Calculated properties

Compound  System  Method  Remark  Result
amorphous In-Zn oxide (In:Zn = 1:1)  In atom (bonded to 5 O and 1 H; to 6 O without the defect; 1.95 Å from the defect) at an O vacancy with one H 4.6 Å away (charge -1; as H on metal; the missing O was bonded to 3 In and 1 Zn; the metals nearest to the vacant site are In at 1.7 Å, In at 2.3 Å, In at 2.5 Å, In at 2.5 Å and Zn at 3.5 Å)  r2SCAN  such values missed their lab check, which had only other elements; a learned potential made the glass; it may ionize in a larger cell; metals trap two of the electrons, and in HSE06 such forms are almost never as stable as charge +1  quadrupole coupling C_Q of ¹¹⁵In 111 MHz; field-gradient asymmetry η 0.54
indium gallium oxide (amorphous, 2 In per 1 Ga)  In atom (bonded to 6 O; 3.81 Å from the defect) at an O vacancy holding one H (charge +1; as H on metal; the missing O was bonded to 2 In and 1 Ga; nearest metals Ga at 1.9 Å, In at 2.3 Å, In at 2.6 Å, In at 3.2 Å and In at 3.4 Å)  LAK on r2SCAN geometries  such values missed their lab check, which had only other elements; a learned potential made the glass  quadrupole coupling C_Q of ¹¹⁵In 215 MHz
indium zinc oxide (amorphous, 5 In per 1 Zn)  In atom (bonded to 4 O at 2.06 to 2.14 Å), defect-free quenched configuration #5  r2SCAN  such values missed their lab check, which had only other elements; a learned potential made the glass  quadrupole coupling C_Q of ¹¹⁵In 353 MHz; field-gradient asymmetry η 0.44
indium gallium oxide (amorphous, 3 In per 1 Ga)  In atom (bonded to 5 O at 2.10 to 2.23 Å), defect-free quenched configuration #7  r2SCAN  such values missed their lab check, which had only other elements; a learned potential made the glass  quadrupole coupling C_Q of ¹¹⁵In 185 MHz; field-gradient asymmetry η 0.70
amorphous In-Ga oxide (In:Ga = 1:1)  In atom (bonded to 6 O at 2.08 to 2.38 Å), defect-free, quenched sample 8  HSE06 on r2SCAN geometries  such values missed their lab check, which had only other elements; a learned potential made the glass  quadrupole coupling C_Q of ¹¹⁵In 297 MHz
amorphous In2O3  In atom (with a share of the trapped electrons; neighbours O at 2.10, 2.16, 2.16 and 2.58 Å; nearest metal In at 2.75 Å; 3.05 Å from the defect) at interstitial H (charge -1; as a hydroxyl; nearest metals In at 2.6 Å, In at 2.7 Å, In at 2.7 Å, In at 2.9 Å and In at 2.9 Å)  HSE06 on r2SCAN geometries  such values missed their lab check, which had only other elements; a learned potential made the glass; metals trap two of the electrons, and in HSE06 such forms are almost never as stable as charge +1; includes a lasting rearrangement of the glass  quadrupole coupling C_Q of ¹¹⁵In -286 MHz; field-gradient asymmetry η 0.43
amorphous phase of In-Ga-Zn-O with 2:1:2 cation stoichiometry  In atom (bonded to 4 O; to 5 O without the defect; 1.90 Å from the defect) at an O vacancy (charge 0; the missing O was bonded to 2 In and 1 Zn; nearest metals In at 1.7 Å, In at 1.9 Å, Zn at 2.0 Å, Zn at 2.9 Å and Ga at 3.6 Å)  r2SCAN  such values missed their lab check, which had only other elements; a learned potential made the glass  quadrupole coupling C_Q of ¹¹⁵In -191 MHz; field-gradient asymmetry η 0.88
amorphous In-Ga-Zn oxide (In:Ga:Zn = 3:1:1)  In atom (bonded to 6 O; 3.94 Å from the defect) at an O vacancy with one H 2.7 Å away (charge -1; as H on metal; the missing O was bonded to 4 In; the metals nearest to the vacant site are In at 1.9 Å, In at 2.3 Å, In at 2.6 Å, In at 2.7 Å and In at 2.8 Å)  LAK on r2SCAN geometries  such values missed their lab check, which had only other elements; a learned potential made the glass; it may ionize in a larger cell; metals trap two of the electrons, and in HSE06 such forms are almost never as stable as charge +1  quadrupole coupling C_Q of ¹¹⁵In -187 MHz
indium zinc oxide (amorphous, 1 In per 2 Zn)  In atom (bonded to 6 O; 3.95 Å from the defect) at interstitial H (charge -1; as H on metal; nearest metals Zn at 1.8 Å, In at 1.9 Å, In at 2.3 Å, Zn at 2.8 Å and Zn at 3.2 Å)  LAK on r2SCAN geometries  such values missed their lab check, which had only other elements; a learned potential made the glass; usually not the lowest form at this charge; includes a lasting rearrangement of the glass  quadrupole coupling C_Q of ¹¹⁵In -143 MHz
amorphous phase of In-Ga-Zn-O with 2:3:1 cation stoichiometry  In atom (bonded to 6 O at 2.16 to 2.34 Å), defect-free quenched configuration #3  r2SCAN  such values missed their lab check, which had only other elements; a learned potential made the glass  quadrupole coupling C_Q of ¹¹⁵In 99 MHz; field-gradient asymmetry η 0.47
amorphous phase of In-Ga-Zn-O with 10:1:1 cation stoichiometry  In atom (bonded to 4 O; to 5 O without the defect; 2.52 Å from the defect) at an O vacancy holding one H (charge +1; as H on metal; the missing O was bonded to 3 In and 1 Ga; nearest metals Ga at 1.9 Å, In at 2.3 Å, In at 2.5 Å, In at 2.8 Å and In at 3.5 Å)  LAK on r2SCAN geometries  such values missed their lab check, which had only other elements; a learned potential made the glass  quadrupole coupling C_Q of ¹¹⁵In 247 MHz
amorphous phase of In-Ga-Zn-O with 2:1:3 cation stoichiometry  In atom (bonded to 5 O at 2.03 to 2.23 Å), defect-free quenched configuration #6  HSE06 on r2SCAN geometries  such values missed their lab check, which had only other elements; a learned potential made the glass  quadrupole coupling C_Q of ¹¹⁵In -178 MHz
amorphous phase of In-Ga-Zn-O with 3:2:1 cation stoichiometry  In atom (bonded to 6 O at 2.13 to 2.34 Å), defect-free quenched configuration #7  HSE06 on r2SCAN geometries  such values missed their lab check, which had only other elements; a learned potential made the glass; the sign means little, as η is near 1  quadrupole coupling C_Q of ¹¹⁵In -85 MHz
amorphous In-Ga oxide (In:Ga = 1:5)  In atom (bonded to 6 O; 3.97 Å from the defect) at interstitial H (charge -1; as a hydroxyl; nearest metals Ga at 2.2 Å, Ga at 2.3 Å, Ga at 2.3 Å, Ga at 2.6 Å and Ga at 2.7 Å)  HSE06 on r2SCAN geometries  such values missed their lab check, which had only other elements; a learned potential made the glass; metals trap two of the electrons, and in HSE06 such forms are almost never as stable as charge +1; includes a lasting rearrangement of the glass  quadrupole coupling C_Q of ¹¹⁵In 181 MHz
amorphous InGaZnO4 (cooled at 3 K/ps)  In atom (bonded to 5 O at 2.05 to 2.36 Å), defect-free, quenched sample 6  r2SCAN  such values missed their lab check, which had only other elements; a learned potential made the glass  quadrupole coupling C_Q of ¹¹⁵In 200 MHz; field-gradient asymmetry η 0.51
amorphous In-Zn oxide (In:Zn = 1:3)  In atom (bonded to 6 O; 3.00 Å from the defect) at interstitial H (charge +1; as a hydroxyl; nearest metals Zn at 2.3 Å, Zn at 2.5 Å, In at 2.8 Å, In at 2.8 Å and In at 3.0 Å)  HSE06 on r2SCAN geometries  such values missed their lab check, which had only other elements; a learned potential made the glass; includes a lasting rearrangement of the glass  quadrupole coupling C_Q of ¹¹⁵In 285 MHz
indium zinc oxide (amorphous, 2 In per 1 Zn)  In atom (bonded to 5 O at 2.13 to 2.22 Å), defect-free quenched configuration #3  r2SCAN  such values missed their lab check, which had only other elements; a learned potential made the glass; the sign means little, as η is near 1  quadrupole coupling C_Q of ¹¹⁵In -144 MHz; field-gradient asymmetry η 0.99
amorphous In-Ga-Zn oxide (In:Ga:Zn = 5:1:6)  In atom (bonded to 5 O at 2.13 to 2.33 Å), defect-free, quenched sample 5  HSE06 on r2SCAN geometries  such values missed their lab check, which had only other elements; a learned potential made the glass  quadrupole coupling C_Q of ¹¹⁵In -130 MHz
amorphous phase of In-Ga-Zn-O with 1:2:1 cation stoichiometry  In atom (bonded to 7 O at 2.13 to 2.59 Å), defect-free quenched configuration #5  HSE06 on r2SCAN geometries  such values missed their lab check, which had only other elements; a learned potential made the glass; the sign means little, as η is near 1  quadrupole coupling C_Q of ¹¹⁵In -209 MHz
amorphous phase of In-Ga-Zn-O with 1:1:2 cation stoichiometry  In atom (with a share of the trapped electrons; neighbours O at 2.10, 2.19, 2.20 and 2.30 Å; nearest metal Zn at 2.87 Å; 1.86 Å from the defect) at an O vacancy (charge 0; the missing O was bonded to 1 In, 1 Ga and 2 Zn; nearest metals Zn at 1.8 Å, In at 1.9 Å, Zn at 1.9 Å, Ga at 2.5 Å and Zn at 3.4 Å)  r2SCAN  such values missed their lab check, which had only other elements; a learned potential made the glass  quadrupole coupling C_Q of ¹¹⁵In -180 MHz; field-gradient asymmetry η 0.14
amorphous In-Ga-Zn oxide (In:Ga:Zn = 2:1:1)  In atom (bonded to 5 O; 3.47 Å from the defect) at interstitial H (charge -1; as H on metal; nearest metals In at 1.8 Å, Ga at 1.9 Å, Ga at 2.7 Å, Ga at 3.2 Å and In at 3.2 Å)  LAK on r2SCAN geometries  such values missed their lab check, which had only other elements; a learned potential made the glass; the structure isn't a minimum in HSE06; usually not the lowest form at this charge; includes a lasting rearrangement of the glass  quadrupole coupling C_Q of ¹¹⁵In -179 MHz
amorphous phase of In-Ga-Zn-O with 1:4:1 cation stoichiometry  In atom (bonded to 6 O; 3.67 Å from the defect) at interstitial H (charge -1; as a hydroxyl; nearest metals Ga at 2.5 Å, Ga at 2.6 Å, In at 2.8 Å, Ga at 2.8 Å and Ga at 3.6 Å)  HSE06 on r2SCAN geometries  such values missed their lab check, which had only other elements; a learned potential made the glass; metals trap two of the electrons, and in HSE06 such forms are almost never as stable as charge +1  quadrupole coupling C_Q of ¹¹⁵In -154 MHz
amorphous In-Ga oxide (In:Ga = 1:2)  In atom (bonded to 5 O; to 6 O without the defect; 3.38 Å from the defect) at interstitial H (charge -1; as a hydroxyl; nearest metals Ga at 2.5 Å, In at 2.7 Å, Ga at 3.1 Å, In at 3.2 Å and Ga at 3.2 Å)  HSE06 on r2SCAN geometries  such values missed their lab check, which had only other elements; a learned potential made the glass; the structure isn't a minimum in HSE06; metals trap two of the electrons, and in HSE06 such forms are almost never as stable as charge +1; includes a lasting rearrangement of the glass  quadrupole coupling C_Q of ¹¹⁵In 393 MHz
amorphous phase of In-Ga-Zn-O with 3:1:2 cation stoichiometry  In atom (with a share of the trapped electrons; neighbours O at 2.13, 2.14, 2.19 and 2.24 Å; nearest metal In at 2.78 Å; 2.05 Å from the defect) at an O vacancy (charge 0; the missing O was bonded to 3 In and 1 Ga; nearest metals In at 1.9 Å, In at 2.1 Å, In at 2.3 Å, Ga at 2.9 Å and Zn at 3.3 Å)  r2SCAN  such values missed their lab check, which had only other elements; a learned potential made the glass  quadrupole coupling C_Q of ¹¹⁵In -160 MHz; field-gradient asymmetry η 0.53